DFT results

Formula  Space group  System  Functional  Remark  Result
fluorinated monoclinic HfO2(-111), with 18.3 F per nm²  -  reaction Hf(NH2)2* + 2 F* → Hf vacancy + HfF2(NH2)2(g) at a top Hf atom (originally bonded to 6 F; already out on the surface, 6.3 Å from its lattice site), in a rebuilt form of the surface, 1.31 nm² cell  rev-vdW-DF2//r2SCAN+rVV10  not checked against measurements; the surface has many rebuilt forms, and lower ones may exist; the surface is metastable, as it has a lower form  E_des of the etch product 2.55 eV
the reaction Me-amd* + O* → CH3NC(CH3)NCH2* + OH* on Co(0001)  -  Me-amd: N,N'-dimethylacetamidinate  RPBE//rev-vdW-DF2  not checked against measurements  reaction energy with each species adsorbed separately 0.32 eV
ZrO2 (Pca2₁) doped with Ti at 12.5% of the cation sublattice  -  (001) film, -2% biaxial strain, Zr28Ti4O64 SQS cell, homogeneous polarization switching via Pbcm with O crossing the cation planes  r2SCAN+rVV10  not checked against measurements  activation barrier for ferroelectric switching 85.2 meV per formula unit; energy of the polarization-reversed state with respect to the starting state, for a fixed dopant arrangement 0.0 meV per formula unit; Psp (half the switching charge along c) 64.7 μC/cm²
amorphous InZnO_x (In/Zn = 1/1)  -  O atom (bonded to 3 In and 1 Zn; 3.92 Å from the defect) at interstitial H (charge +1; as a hydroxyl; nearest metals In at 2.4 Å, Zn at 2.4 Å, In at 2.7 Å, Zn at 2.7 Å and In at 2.7 Å)  LAK on r2SCAN geometries  such values missed their lab check; a learned potential made the glass  electric quadrupole coupling constant C_Q of the O-17 nucleus 2.00 MHz
ZrSiO4  I41/amd  F on O's site next to a vacancy of O, charge -2, spin 1/2, about Cs symmetry, nucleus: Si with 4 O at 1.63 to 1.67 Å, 2.8 Å from the atom with the most spin  r2SCAN on HSE06 geometries  -  net spin within the atom's Voronoi cell -0.009 electrons
Ge(111) with one Br on each top Ge atom  -  etch step (*Ge)3GeBr + NH3(g) → (*Ge)3Ge(NH2) + HBr(g) (NH3 replacing Br), lateral cell area of 1.25 nm²  transition-state theory on RPBE//r2SCAN+rVV10  r2SCAN+rVV10 missed its lab check on barriers; a higher saddle may lie on the way; other bonds change too  common logarithm of the reaction frequency per free site in s⁻¹ at 25 °C, gas supplied at 1 Torr -28.2; common logarithm of the reaction frequency per free site in s⁻¹ at 250 °C, gas supplied at 1 Torr -15.6; common logarithm of the reaction frequency per free site in s⁻¹ at 600 °C, gas supplied at 1 Torr -8.7
molybdenum monophosphide (MoP)  P-6m2, no. 187  substitutional Y impurity at the Mo site  r²SCAN  not checked against measurements  Y impurity formation energy, referenced to bulk Y and bulk Mo 0.45 eV
zinc-blende GaP  F-43m  As on Ga's site, in its lowest form at each charge  DD-r2SCAN  the same atoms are lower as another defect; not checked against measurements  V_rel (q = +2, EF = VBM) 4.3 Å³; relaxation volume ΔV_rel of the +2 charge state, Fermi energy at the conduction band edge -1.4 Å³; rate of change of the formation energy with equibiaxial tensile strain in (001), charge +2, Fermi level at the top of the valence band -28 meV/%; strain coefficient of the formation energy for uniaxial stress along [110], tension positive, charge state q = +2, EF = VBM -14 meV/%